First-principles data

crystal & system & theory & remark & result \\
\hline
fluorine-terminated anatase TiO2(101) (5.2 terminal F/nm², 5.2 bridging F/nm²) & C atom (bonded to 2 H, O and C) of intact adsorbed EtOH, adsorption density 0.86 nm⁻² & r2SCAN ΔSCF on r2SCAN+rVV10 geometries & not checked against measurements & core-level C 1s binding-energy shift (relative to C bonded to 2 H, O and C in gaseous EtOH) 0.52 eV; initial-state part of the C 1s shift (relative to C bonded to 2 H, O and C in gaseous EtOH) 1.93 eV; final-state (screening) part of the C 1s shift (relative to C bonded to 2 H, O and C in gaseous EtOH) -1.41 eV \\
amorphous InGaZnO4 surface at a coverage of 6.9 OH per nm² & C atom (in C6H18N3Ti; bonded to 3 H and N; one of 6 alike) of the adsorbed product of the step O-H* + Ti(NMe2)4 → O-Ti(NMe2)3* + HNMe2, adsorption density 0.86 nm⁻² & r2SCAN ΔSCF on r2SCAN+rVV10 geometries & not checked against measurements; one small patch, and a learned potential made the glass; the surface is metastable, as it has a lower form; the product may have lower forms & core-level C 1s binding-energy shift (relative to C bonded to 3 H and N in gaseous Ti(NMe2)4, a mean over 8 such atoms) -0.61 eV; initial-state part of the C 1s shift (relative to C bonded to 3 H and N in gaseous Ti(NMe2)4, a mean over 8 such atoms) 0.27 eV; final-state (screening) part of the C 1s shift (relative to C bonded to 3 H and N in gaseous Ti(NMe2)4, a mean over 8 such atoms) -0.88 eV \\
bare β-Si3N4(10-10) & C atom (in CH3Ga; bonded to 3 H and Ga) of reacted GaMe3 (split into CH3Ga (on N) and 2 × CH3 (on Si)), coverage 0.76 per nm² & PBEsol ΔSCF on r2SCAN+rVV10 geometries & not checked against measurements; other products may be lower & core-level C 1s binding-energy shift (relative to C bonded to 3 H and Ga in gaseous GaMe3) 0.96 eV \\
clean Pd(111) surface & C atom (in C2H5Ga; bonded to 3 H and C) of reacted GaEt3 (split into C2H5Ga (on Pd) and 2 × C2H5 (on Pd)), adsorption density 0.95 nm⁻² & RPBE ΔSCF on r2SCAN+rVV10 geometries & not checked against measurements; other products may be lower; a charge-transfer final state, so the main line may lie higher & core-level C 1s binding-energy shift (relative to C bonded to 3 H and C in gaseous GaEt3, after adding the adsorbate-free surface's work function) -0.44 eV \\
SiO2(101) (α-cristobalite, single SiOH: 4.9 nm⁻²) & C atom (in C4H11O2Si; bonded to 3 H and O) of the adsorbed product of the step O-Si(nPr)(OMe)2* + H2O → O-Si(nPr)(OH)(OMe)* + MeOH (earlier: Si(nPr)(OMe)3 binds at O-H and loses OMe as MeOH), adsorption density 0.61 nm⁻² & r2SCAN ΔSCF on r2SCAN+rVV10 geometries & not checked against measurements; the product may have lower forms & core-level C 1s binding-energy shift (relative to C bonded to 3 H and O in gaseous Si(nPr)(OMe)3, a mean over 3 such atoms) -0.08 eV; initial-state part of the C 1s shift (relative to C bonded to 3 H and O in gaseous Si(nPr)(OMe)3, a mean over 3 such atoms) 0.60 eV; final-state (screening) part of the C 1s shift (relative to C bonded to 3 H and O in gaseous Si(nPr)(OMe)3, a mean over 3 such atoms) -0.68 eV \\
gaseous 2,3-dimethyl-1,3-butadiene (dmbd) & C atom (bonded to 3 H and C; one of 2 alike), free gas-phase molecule & CCSD(T) with a fixed core hole on r2SCAN+rVV10 geometries & - & core-level C 1s binding-energy shift (relative to C bonded to 4 H in gaseous CH4) -0.19 eV \\
surface-fluorinated monoclinic HfO2(001) bearing 7.6 bridging fluorine atoms per square nanometer & C atom (bonded to H, 2 C and Hf; one of 5 alike) of intact adsorbed HfCp(NMe2)3, adsorption density 0.95 nm⁻² & r2SCAN ΔSCF on r2SCAN+rVV10 geometries & not checked against measurements; one of several forms of this termination; the surface is metastable, as it has a lower form & core-level C 1s binding-energy shift (relative to C bonded to H, 2 C and Hf in gaseous HfCp(NMe2)3) 0.14 eV; initial-state part of the C 1s shift (relative to C bonded to H, 2 C and Hf in gaseous HfCp(NMe2)3) 1.04 eV; final-state (screening) part of the C 1s shift (relative to C bonded to H, 2 C and Hf in gaseous HfCp(NMe2)3) -0.90 eV \\
Ru(0001), with a full layer of H in fcc hollows & C atom (in a molecule with no bond to the surface; bonded to H, O and C) of intact adsorbed benzaldehyde, coverage 0.99 per nm² & RPBE ΔSCF on r2SCAN+rVV10 geometries & not checked against measurements; a charge-transfer final state, so the main line may lie higher & core-level C 1s binding-energy shift (relative to C bonded to H, O and C in gaseous benzaldehyde, after adding the adsorbate-free surface's work function) -2.40 eV \\
bare Si(100) slab with p(2×2) dimer buckling & C atom (in C5H5; bonded to H and 2 C, and to Si of the surface; one of 2 alike) of the adsorbed product of the step MgCp2 → Mg(C5H5)* + C5H5*, adsorption density 0.85 nm⁻² & PBEsol ΔSCF on r2SCAN+rVV10 geometries & not checked against measurements; the product may have lower forms; less sure, as electrons probably drifted into a level that the hole pulls down & core-level C 1s binding-energy shift (relative to C bonded to H, 2 C and Mg in gaseous MgCp2) -0.13 eV \\
bare Cu(100) & C atom (in C5H5; bonded to H and 2 C, and to 2 Cu of the surface) of reacted MgCp2 (split into C5H5Mg (on Cu) and C5H5 (on Cu)), coverage 0.99 per nm² & r2SCAN ΔSCF on r2SCAN+rVV10 geometries & not checked against measurements; other products may be lower & core-level C 1s binding-energy shift (relative to C bonded to H, 2 C and Mg in gaseous MgCp2, after adding the adsorbate-free surface's work function) -1.10 eV; initial-state part of the C 1s shift (relative to C bonded to H, 2 C and Mg in gaseous MgCp2, after adding the adsorbate-free surface's work function) 1.54 eV; final-state (screening) part of the C 1s shift (relative to C bonded to H, 2 C and Mg in gaseous MgCp2, after adding the adsorbate-free surface's work function) -2.64 eV \\
clean (0001) surface of hexagonal La2O3 & C atom (bonded to O and Mo; one of 4 alike) of intact adsorbed Mo(CO)6, adsorption density 0.83 nm⁻² & HSE06 ΔSCF on r2SCAN+rVV10 geometries & not checked against measurements; a bond of the surface opens; a little less sure, as it converged slowly & core-level C 1s binding-energy shift (relative to C bonded to O and Mo in gaseous hexacarbonylmolybdenum) -2.22 eV \\
bare Co(0001) & C atom (bonded to 2 H, N and C; one of 3 alike) of intact adsorbed NEt3, coverage 1.19 per nm² & RPBE ΔSCF on r2SCAN+rVV10 geometries & not checked against measurements; the hole is probably overscreened in this small cell & core-level C 1s binding-energy shift (relative to C bonded to 2 H, N and C in gaseous NEt3, after adding the adsorbate-free surface's work function) -0.30 eV \\
gaseous carbon tetrachloride (CCl4) & C atom (bonded to 4 Cl), free gas-phase molecule & CCSD(T) with a fixed core hole on r2SCAN+rVV10 geometries & - & core-level C 1s binding-energy shift (relative to C bonded to 4 H in gaseous CH4) 5.53 eV \\
bare InAs(110) & C atom (in C2H5; bonded to 2 H and C, and to In of the surface) of the adsorbed product of the step ZnEt2 → ZnEt* + Et*, coverage 0.64 per nm² & HSE06 ΔSCF on r2SCAN+rVV10 geometries & not checked against measurements; the product may have lower forms & core-level C 1s binding-energy shift (relative to C bonded to 3 H and C in gaseous ZnEt2) -2.41 eV \\
clean Mo(110) surface & C atom (bonded to H, 2 C and Co, and to Mo of the surface; one of 2 alike) of intact adsorbed CoCp2, adsorption density 0.89 nm⁻² & RPBE ΔSCF on r2SCAN+rVV10 geometries & not checked against measurements; partly dissociated, with a bond stretched by over 18% & core-level C 1s binding-energy shift (relative to C bonded to 4 H in gaseous CH4, after adding the adsorbate-free surface's work function) -2.10 eV \\
Si0.5Ge0.5(100)-p(2×2) (clean, asymmetric-dimer model) & C atom (bonded to H and 2 C; C-C 1.37 to 1.43 Å) of intact adsorbed Ru(EtCp)2, adsorption density 0.82 nm⁻² & HSE06 ΔSCF on r2SCAN+rVV10 geometries & not checked against measurements; one random arrangement of the alloy; partly dissociated, with a bond stretched by over 18%; less sure, as electrons probably drifted into a level that the hole pulls down & core-level C 1s binding-energy shift (relative to C bonded to H, 2 C and Ru in gaseous Ru(EtCp)2, 1.43, 1.43 and 2.18 Å from its heavy neighbours) -0.67 eV \\
hydroxylated α-Al2O3 (0001) facet with bridge-bonded OH at a surface concentration of 15.3/nm² & C atom (in C4H13AlN; bonded to 3 H and C) of the adsorbed product of the step O-H* + AlH3(NEtMe2) → O-AlH2(NEtMe2)* + H2, adsorption density 0.73 nm⁻² & PBEsol ΔSCF on r2SCAN+rVV10 geometries & not checked against measurements; the product may have lower forms & core-level C 1s binding-energy shift (relative to C bonded to 3 H and C in gaseous AlH3(NEtMe2)) -1.53 eV \\
bare C54-TiSi2(001) & C atom (bonded to 3 H and N; C-N 1.47 Å; one of 4 alike) of intact adsorbed Sn(NMe2)4, coverage 0.64 per nm² & r2SCAN ΔSCF on r2SCAN+rVV10 geometries & not checked against measurements; the thin slab distorts; the surface is metastable, as it has a lower form; partly dissociated, with a bond stretched by over 18%; at best metastable, as a reacted form is lower & core-level C 1s binding-energy shift (relative to C bonded to 3 H and N in gaseous Sn(NMe2)4, after adding the adsorbate-free surface's work function) -1.77 eV; initial-state part of the C 1s shift (relative to C bonded to 3 H and N in gaseous Sn(NMe2)4, after adding the adsorbate-free surface's work function) 0.26 eV; final-state (screening) part of the C 1s shift (relative to C bonded to 3 H and N in gaseous Sn(NMe2)4, after adding the adsorbate-free surface's work function) -2.03 eV \\
bare β-Ga2O3(010) & C atom (bonded to 3 H and C; C-C 1.49 Å) of intact adsorbed acetylacetone (enol), coverage 0.73 per nm² & r2SCAN ΔSCF on r2SCAN+rVV10 geometries & not checked against measurements; the surface is metastable, as it has a lower form; at best metastable, as a reacted form is lower; a bond of the surface opens & core-level C 1s binding-energy shift (relative to C bonded to 3 H and C in gaseous Hacac, 1.50 Å from its heavy neighbour) -0.06 eV; initial-state part of the C 1s shift (relative to C bonded to 3 H and C in gaseous Hacac, 1.50 Å from its heavy neighbour) 1.00 eV; final-state (screening) part of the C 1s shift (relative to C bonded to 3 H and C in gaseous Hacac, 1.50 Å from its heavy neighbour) -1.06 eV \\
clean Rh(111) surface & C atom (in C4CrO4; bonded to O and Cr, and to Rh of the surface; C-O 1.17 Å, C-Cr 2.02 Å, C-surface Rh 2.03 Å) of reacted Cr(CO)6 (split into C4CrO4 (on Rh) and 2 × CO (on Rh)), adsorption density 1.01 nm⁻² & RPBE ΔSCF on r2SCAN+rVV10 geometries & not checked against measurements; other products may be lower & core-level C 1s binding-energy shift (relative to C bonded to O and Cr in gaseous Cr(CO)6, after adding the adsorbate-free surface's work function) -3.28 eV \\
bare GaN(10-10) & C atom (bonded to H and 2 C, and to N of the surface) of intact adsorbed RuCp2, coverage 1.01 per nm² & PBEsol ΔSCF on r2SCAN+rVV10 geometries & not checked against measurements; partly dissociated, with a bond stretched by over 18% & core-level C 1s binding-energy shift (relative to C bonded to H, 2 C and Ru in gaseous RuCp2) 0.42 eV \\
bare MgO(100) & C atom (bonded to 3 H and N; one of 8 alike) of intact adsorbed Hf(NMe2)4, coverage 0.71 per nm² & r2SCAN ΔSCF on r2SCAN+rVV10 geometries & not checked against measurements & core-level C 1s binding-energy shift (relative to C bonded to 3 H and N in gaseous Hf(NMe2)4, a mean over 8 such atoms) -0.89 eV; initial-state part of the C 1s shift (relative to C bonded to 3 H and N in gaseous Hf(NMe2)4, a mean over 8 such atoms) 0.02 eV; final-state (screening) part of the C 1s shift (relative to C bonded to 3 H and N in gaseous Hf(NMe2)4, a mean over 8 such atoms) -0.91 eV \\
bare (10-10) facet of hexagonal wurtzite ZnO & C atom (in C2H6Al; bonded to 3 H and Al) of the adsorbed product of the step AlMe3 → AlMe2* + Me*, adsorption density 0.75 nm⁻² & PBEsol ΔSCF on r2SCAN+rVV10 geometries & not checked against measurements; the product may have lower forms & core-level C 1s binding-energy shift (relative to C bonded to 3 H and Al in gaseous AlMe3) -0.84 eV \\
clean Cu2O(111) slab & C atom (bonded to 2 O and C) of intact adsorbed acetic acid, adsorption density 0.81 nm⁻² & r2SCAN ΔSCF on r2SCAN+rVV10 geometries & not checked against measurements; another termination may be more stable; the surface is metastable, as it has a lower form; includes a rearrangement of the slab; less sure, as electrons probably drifted into a level that the hole pulls down & core-level C 1s binding-energy shift (relative to C bonded to 2 O and C in gaseous AcOH) -1.86 eV; final-state (screening) part of the C 1s shift (relative to C bonded to 2 O and C in gaseous AcOH) -3.32 eV \\